Computed values

the first transition state in the aqueous cleavage of the Si-N bond of Si(OH)3-N(SiH3)2 (a cluster model of silicon nitride) by water (helped by H2PO4⁻), 3 further explicit waters, etchant at 1 mol/L, associative path; at this point: Si-O forms | B3LYP-D4/C-PCM | silicon–nitrogen separation along the bond to the leaving group 1.908 Å | magnitude of the imaginary frequency ν‡ 137 cm^-1 | r(Si–O, forming) 2.319 Å | entering group–reaction centre–leaving group angle 175 degrees
the second intermediate in the aqueous cleavage of the Si-N bond of SiF3-N(SiH3)2 (a cluster model of silicon nitride) by water (helped by NH3), 3 further explicit waters, etchant at 1 mol/L, associative path; at this point: adduct | B3LYP-D4/C-PCM | silicon–nitrogen separation along the bond to the leaving group 1.741 Å | Si–O bond distance (new bond) 1.690 Å | angle subtended at the central atom by the added group and the leaving group 122 degrees
third transition state for Si–N bond cleavage by aqueous H2SO4 in the silicon nitride cluster model SiF3-N(SiH3)2, 3 further explicit waters, etchant at 1 mol/L, its parts already together, associative path; at this point: H transfer | B3LYP-D4/C-PCM | silicon–nitrogen separation along the bond to the leaving group 1.855 Å | magnitude of the imaginary frequency ν‡ 348 cm^-1
the fourth transition state in the aqueous cleavage of the Si-N bond of SiF3-NHSiH3 (a cluster model of silicon nitride) by F⁻ with NH4⁺, 3 further explicit waters, etchant at 1 mol/L, its parts already together, associative path; at this point: 2 H transfers | B3LYP-D4/C-PCM | silicon–nitrogen separation along the bond to the leaving group 1.983 Å | magnitude of the imaginary frequency ν‡ 988 cm^-1
first intermediate of Si-N bond cleavage by HF in the silicon nitride cluster model Si(NH2)2F-NHSiH3 in water, 1 further explicit water, etchant at 1 mol/L, associative path; at this point: adduct | B3LYP-D4/C-PCM | silicon–nitrogen separation along the bond to the leaving group 1.724 Å
third intermediate in the aqueous cleavage of the Si-N bond of Si(NH2)2-NH in the ring Si(NH2)2NH(SiH2NH)2 (a cluster model of silicon nitride) by acid hydrolysis with H3O⁺, 3 further explicit waters, etchant at 1 mol/L, associative path; at this point: adduct | B3LYP-D4/C-PCM | silicon–nitrogen separation along the bond to the leaving group 1.758 Å | Si–O bond distance (new bond) 1.648 Å | angle subtended at the central atom by the added group and the leaving group 122 degrees
gas-phase silylation SiH(N(CH3)2)3 + SiH4 → CH3N(CH3)SiH(SiH3)N(CH3)CH3 + HN(CH3)2 | ωB97X-D3(BJ) | internuclear separation of the reacting Si–N bond in the first reactant 1.72 Å | Mayer bond order (MBO) of the reactive Si–N bond in the first reactant 1.14 | q(Si) (Hirshfeld, reactant 1) 0.41 e | reacting H-Si bond distance in reactant 2 1.48 Å | Mayer bond index for the H-Si bond that reacts in the second reactant 0.96
third transition state in the aqueous cleavage of the Si-N bond of Si(NH2)2-NH in the ring Si(NH2)2NH(SiH2NH) (a cluster model of silicon nitride) by water, 3 further explicit waters, in pure water, associative path; at this point: Si-N breaks and H transfer | B3LYP-D4/C-PCM | silicon–nitrogen separation along the bond to the leaving group 2.147 Å | magnitude of the imaginary frequency ν‡ 493 cm^-1
first transition state in the aqueous cleavage of the Si-N bond of SiF3-NHSiH3 (a cluster model of silicon nitride) by HF with HCl, 3 further explicit waters, etchant at 1 mol/L, its parts already together, associative path; at this point: Si-F forms | B3LYP-D4/C-PCM | silicon–nitrogen separation along the bond to the leaving group 1.668 Å | magnitude of the imaginary frequency ν‡ 50 cm^-1 | r(Si–F, forming) 2.829 Å | entering group–reaction centre–leaving group angle 78 degrees
second intermediate in the aqueous cleavage of the Si-N bond of Si(NH2)2F-NHSiH3 (a cluster model of silicon nitride) by water (helped by NH4⁺), 3 further explicit waters, etchant at 1 mol/L, associative path; at this point: adduct | B3LYP-D4/C-PCM | silicon–nitrogen separation along the bond to the leaving group 1.717 Å | Si–O bond distance (new bond) 1.879 Å | angle subtended at the central atom by the added group and the leaving group 89 degrees
third intermediate in the aqueous cleavage of the Si-N bond of Si(NH2)3-NHSiH3 (a cluster model of silicon nitride) by H3PO4 with H3O⁺, 3 further explicit waters, etchant at 1 mol/L, its parts already together, associative path; at this point: adduct | B3LYP-D4/C-PCM | silicon–nitrogen separation along the bond to the leaving group 1.763 Å
second intermediate in the aqueous cleavage of the Si-N bond of SiF-NH at a corner of the cage Si4(NH)6, whose other corners bear H (a cluster model of silicon nitride) by F⁻, 3 further explicit waters, etchant at 1 mol/L, associative path; at this point: adduct | B3LYP-D4/C-PCM | silicon–nitrogen separation along the bond to the leaving group 2.030 Å
second transition state in the aqueous cleavage of the Si-N bond of Si(OH)2-NH in the ring Si(OH)2NH(SiH2NH) (a cluster model of silicon nitride) by acid hydrolysis with H3O⁺, 3 further explicit waters, etchant at 1 mol/L, associative path; at this point: Si-N breaks and H transfer | B3LYP-D4/C-PCM | silicon–nitrogen separation along the bond to the leaving group 2.349 Å | magnitude of the imaginary frequency ν‡ 117 cm^-1
the fourth transition state in the aqueous cleavage of the Si-N bond of Si(NH2)F2-NHSiH3 (a cluster model of silicon nitride) by water (helped by H3PO4), 3 further explicit waters, etchant at 1 mol/L, associative path; at this point: H transfer | B3LYP-D4/C-PCM | silicon–nitrogen separation along the bond to the leaving group 1.934 Å | magnitude of the imaginary frequency ν‡ 777 cm^-1
fifth intermediate in the aqueous cleavage of the Si-N bond of Si(NH2)2(OH)-NHSiH3 (a cluster model of silicon nitride) by HF, 3 further explicit waters, etchant at 1 mol/L, associative path; at this point: adduct | B3LYP-D4/C-PCM | silicon–nitrogen separation along the bond to the leaving group 1.986 Å | Si–F bond distance (new bond) 1.717 Å | angle subtended at the central atom by the added group and the leaving group 85 degrees
second transition state for cleavage of the Si-N bond in the silicon nitride cluster model Si(NHSiH3)3-NH2 by aqueous H2PO4⁻, 3 further explicit waters, etchant at 1 mol/L, associative path; at this point: Si-N breaks | B3LYP-D4/C-PCM | silicon–nitrogen separation along the bond to the leaving group 2.677 Å | magnitude of the imaginary frequency ν‡ 70 cm^-1
first transition state in the aqueous cleavage of the Si-N bond of Si(NH2)3-NH2 (a cluster model of silicon nitride) by F⁻ with NH4⁺, 3 further explicit waters, etchant at 1 mol/L, its parts already together, associative path; at this point: Si-F forms | B3LYP-D4/C-PCM | silicon–nitrogen separation along the bond to the leaving group 1.727 Å | magnitude of the imaginary frequency ν‡ 153 cm^-1 | r(Si–F, forming) 2.259 Å | entering group–reaction centre–leaving group angle 80 degrees
the second transition state in the aqueous cleavage of the Si-N bond of Si(OH)3-N(SiH3)2 (a cluster model of silicon nitride) by water (helped by HF), 3 further explicit waters, etchant at 1 mol/L, associative path; at this point: Si-N breaks and H transfer | B3LYP-D4/C-PCM | silicon–nitrogen separation along the bond to the leaving group 2.339 Å | magnitude of the imaginary frequency ν‡ 184 cm^-1
TS1 for Si–N bond cleavage in Si(NHSiH3)2F–NHSiH3 (silicon nitride cluster model) by HF2⁻ in water, 3 further explicit waters, etchant at 1 mol/L, associative path; at this point: Si-F forms | B3LYP-D4/C-PCM | silicon–nitrogen separation along the bond to the leaving group 1.729 Å | magnitude of the imaginary frequency ν‡ 65 cm^-1 | r(Si–F, forming) 2.534 Å | entering group–reaction centre–leaving group angle 81 degrees
intermediate in the gas-phase protonolysis reaction SiH3N(CH3)2 + HI → SiH3I + HN(CH3)2, S = 0, reacting bonds present: only the original Si-N and the newly formed H-N | ωB97X-D3(BJ) | Si-N bond length (bond that breaks during the reaction) 1.85 Å | Mayer bond index of the Si-N bond that the reaction cleaves 0.80 | H-I bond length (bond that breaks during the reaction) 2.25 Å | Mayer bond index of the H-I bond that the reaction cleaves 0.33 | Si–I separation for the bond created by the reaction 3.30 Å | Mayer bond order of the new Si–I bond made by the reaction 0.24
the transition state in the aqueous cleavage of the Si-N bond of SiH-NH at a corner of the cage Si4(NH)6, whose other corners bear H (a cluster model of silicon nitride) by H3PO4, 3 further explicit waters, etchant at 1 mol/L, direct path with no adduct; at this point: Si-O forms, Si-N breaks and 3 H transfers | B3LYP-D4/C-PCM | silicon–nitrogen separation along the bond to the leaving group 2.110 Å | magnitude of the imaginary frequency ν‡ 583 cm^-1 | r(Si–O, forming) 1.895 Å | entering group–reaction centre–leaving group angle 168 degrees
second intermediate in the aqueous cleavage of the Si-N bond of Si(OH)3-NHSiH3 (a cluster model of silicon nitride) by water (helped by acetic acid), 3 further explicit waters, etchant at 1 mol/L, associative path; at this point: adduct | B3LYP-D4/C-PCM | silicon–nitrogen separation along the bond to the leaving group 2.040 Å
SiH3N(CH3)2 + SiH2I2 → SiH3I + SiH2IN(CH3)2 ligand-exchange transition state in the gas phase, on the singlet potential energy surface | ωB97X-D3(BJ) | length of the developing silicon–nitrogen bond 1.85 Å | Si–N Mayer bond order (forming bond) 0.80
third intermediate in the aqueous cleavage of the Si-N bond of SiF3-NHSiH3 (a cluster model of silicon nitride) by H3PO4, 3 further explicit waters, etchant at 1 mol/L, associative path; at this point: adduct | B3LYP-D4/C-PCM | silicon–nitrogen separation along the bond to the leaving group 1.935 Å
the fourth transition state in the aqueous cleavage of the Si-N bond of Si(NH2)2(OH)-N(SiH3)2 (a cluster model of silicon nitride) by acid hydrolysis with H3O⁺, 3 further explicit waters, etchant at 1 mol/L, associative path; at this point: 3 H transfers | B3LYP-D4/C-PCM | silicon–nitrogen separation along the bond to the leaving group 1.903 Å | magnitude of the imaginary frequency ν‡ 480 cm^-1
first transition state (TS1) for breaking the Si-N bond of the Si3N4 model cluster Si(NHSiH3)2(OH)-NHSiH3 with HF in water, 3 further explicit waters, etchant at 1 mol/L, associative path; at this point: Si-F forms | B3LYP-D4/C-PCM | silicon–nitrogen separation along the bond to the leaving group 1.727 Å | magnitude of the imaginary frequency ν‡ 92 cm^-1 | r(Si–F, forming) 2.333 Å | entering group–reaction centre–leaving group angle 173 degrees
fifth transition state in the aqueous cleavage of the Si-N bond of SiF3-N(SiH3)2 (a cluster model of silicon nitride) by HF with acetic acid, 3 further explicit waters, etchant at 1 mol/L, its parts already together, associative path; at this point: Si-N breaks | B3LYP-D4/C-PCM | silicon–nitrogen separation along the bond to the leaving group 2.908 Å | magnitude of the imaginary frequency ν‡ 47 cm^-1
second intermediate in the aqueous cleavage of the Si-N bond of Si(NHSiH3)(NH2)2-NHSiH3 (a cluster model of silicon nitride) by acid hydrolysis with H3O⁺, 3 further explicit waters, etchant at 1 mol/L, associative path; at this point: adduct | B3LYP-D4/C-PCM | silicon–nitrogen separation along the bond to the leaving group 1.759 Å | Si–O bond distance (new bond) 1.649 Å | angle subtended at the central atom by the added group and the leaving group 118 degrees
second intermediate in the aqueous cleavage of the Si-N bond of Si(NH2)3-N(SiH3)2 (a cluster model of silicon nitride) by F⁻ with NH4⁺, 3 further explicit waters, etchant at 1 mol/L, its parts already together, associative path; at this point: adduct | B3LYP-D4/C-PCM | silicon–nitrogen separation along the bond to the leaving group 1.764 Å | Si–O bond distance (new bond) 1.647 Å | angle subtended at the central atom by the added group and the leaving group 114 degrees
the first transition state in the aqueous cleavage of the Si-N bond of SiH-NH at a corner of the cage Si4(NH)6, whose other corners bear H (a cluster model of silicon nitride) by HF2⁻, 3 further explicit waters, etchant at 1 mol/L, associative path; at this point: Si-F forms | B3LYP-D4/C-PCM | silicon–nitrogen separation along the bond to the leaving group 1.850 Å | magnitude of the imaginary frequency ν‡ 97 cm^-1 | r(Si–F, forming) 2.420 Å | entering group–reaction centre–leaving group angle 75 degrees
transition state of the gas-phase reaction Si(CH3)2(N(CH3)2)2 + SiH(OSiH3)3 → Si(CH3)2(N(CH3)2)(Si(OSiH3)3) + HN(CH3)2, singlet path; second reactant: a molecular model of a hydride; surface modeled: silica | ωB97X-D3(BJ) | breaking Si–N bond length 1.93 Å | breaking-bond Si-N MBO 0.67 | breaking H–Si bond length 2.44 Å | breaking-bond H-Si MBO 0.14 | d(Si–Si) of the forming bond 3.04 Å | Mayer bond-order index for the developing Si-Si bond 0.36
second reaction intermediate for cleavage of the Si–N bond in Si(NH2)2F-NHSiH3 (silicon nitride cluster model) by HF2⁻ in aqueous solution, no further explicit waters, etchant at 1 mol/L, associative path; at this point: adduct | B3LYP-D4/C-PCM | silicon–nitrogen separation along the bond to the leaving group 1.865 Å